Computed values

[HISS] interstitial H in amorphous InGaZnO4 of low density (4.75 g/cm³), Fermi level at the conduction band minimum, against ½H2 (remark: a learned potential made the glass; not checked against measurements): SD over samples of the formation energy at the ground-state site, q = +1 = 0.17 eV, sample-to-sample spread (1σ) in the formation energy at the most stable site for charge -1, taking only the hydride form for charge -1 = 0.15 eV